DFT results

According to r2SCAN, tetragonal silicon(IV) sulfide [#122] has a calculated VBM–CBM gap of 3.33 eV. At the PBEsol level, a tetragonal Zr₂N(310) slab [#136] shows a surface energy σ of 2.31 J/m². At the HSE06 level, IrPtP4 [Pbca] shows a calculated smallest valence-to-conduction band separation at the same k-point of 1.44 eV and a calculated fundamental gap including spin–orbit effects of 1.30 eV. At the r2SCAN+rVV10 level, trigonal Ti₂Ag₃NaSe₆ [#157] shows a mean atomic volume of 22.8 Å³/atom. At the ensemble Monte Carlo (on r2SCAN's valleys corrected by HSE06) level, tetragonal Be₆As₂Se₃ [#119] (bands: hse06, direction: fastest, kelvin: 300, field: 100, length: 50) shows a peak electron drift velocity of 1.63 10⁷ cm/s, an applied field needed to bring electrons to 90% of their highest drift velocity of 58 kV/cm, an electron velocity roll-off from the peak field Ep to 2E_p of 16 %, an electron vd (100 kV/cm) of 1.63 10⁷ cm/s, a mean electron energy ⟨E⟩ (F = 100 kV/cm) of 0.126 eV and an average electron velocity over the first 50 nm at 100 kV/cm of 1.63 10⁷ cm/s. At the r2SCAN level, CuSeF [P-1] shows an enthalpy of formation of -0.93 eV/atom. At the HSE06 level, rhombohedral Nb₃ScO₆ [#148] shows a net magnetic moment μ of 0.00 μB per atom. According to r2SCAN+rVV10 with independent particles and HSE06's gap, at long wavelengths, orthorhombic ruthenium triiodide [#59] has an independent-particle birefringence Δn in the long-wavelength limit of 0.371 and a zero-frequency IPA refractive index n(0) of 2.92. According to PBEsol, rhombohedral Ti₂ScGe₂N₆ [#166] has a crystallographic density Dx of 5.11 g/cc, an E_hull (compound itself excluded from the hull) of 42 meV/atom and a N(EF) of 0.17 per eV per atom. At the r2SCAN level, a monoclinic ordered AgGaTe₀.₅S₁.₅(11-1) slab [#5] shows a surface energy σ of 0.38 J/m². According to r2SCAN, orthorhombic KGeB₃ [#63] has a crystallographic density Dx of 3.42 g/cc and a cohesive energy Ec of 4.67 eV/atom. At the r2SCAN+rVV10 level, tetragonal ThSrAsP [#109] shows a mean atomic volume of 28.1 Å³/atom. At the r2SCAN level, the (0001) surface plane of tuite (TCP) shows an ionization energy of 4.87 eV. At the r2SCAN level, tetragonal AlYLi₂S₄ [#121] shows a K0 of 52 GPa. At the Boltzmann equation in PET-OMat, on a structure that the potential relaxed and DFT didn't, with Lu's mass set to 150.4 level, cubic LuSm₃O₆ [#206] (temperature: 300, mass of: Lu, mass: 150.4) shows a κC/(κP + κC) at room temperature (MLIP-based phonon BTE, mass substitution on one element) of 9.00 %, a relative contribution of four-phonon processes to the scattering of heat-carrying modes at room temperature, from the Boltzmann transport equation with a machine-learned potential and one element's atomic mass modified of 3.0 %, a mean free path above which phonons carry half of the heat at room temperature (Boltzmann transport equation, machine-learned potential, altered mass for one element) of 115.9 nm, an a-axis phonon thermal conductivity κph at room temperature (Boltzmann transport, machine-learned force field, one element's mass artificially changed) of 8.49 W/(m K), a BTE-calculated LTC along the b axis at room temperature using a machine-learned force field with one element assigned a different mass of 8.49 W/(m K) and a lattice thermal conductivity along the c axis at room temperature (BTE, machine-learning potential) with the atomic mass of one element changed of 8.49 W/(m K). According to r2SCAN, a monoclinic scandium orthoborate(010) slab [#14] has a surface energy σ of 0.85 J/m². At the r2SCAN level, tetragonal NiSc₃H₄ [#123] shows a mean atomic volume of 10.7 Å³/atom. At the r2SCAN+rVV10 level, the (12-32) surface of KVCl6 [R-3] shows a surface energy σ of 0.21 J/m². According to HSE06, cubic magnesium dinitrate [#205] (remark: with a line 84% as strong at 141 cm⁻¹) has a dominant Raman peak frequency from the HSE06 hybrid functional of 1181 cm-1. According to TASK, MoS4 [P2/m] has a calculated energy difference ΔEg between the smallest direct and fundamental band gaps in TASK of 0.24 eV. According to r2SCAN, a cubic MgSc₃C(111) slab [#221] has a workfunction of 3.84 eV. At the r2SCAN level, monoclinic Ni₆FeMn₃ [#6] shows a K0 of 175 GPa. At the PBE0, of the electrons alone, at long wavelengths level, orthorhombic SrCl₂F₄ [#70] shows a birefringence magnitude of 0.336 and an optical index n of 1.566. At the r2SCAN+rVV10 level, triclinic CsSbTe₂Se₂ [#2] shows a net magnetic moment μ of 0.00 μB per atom.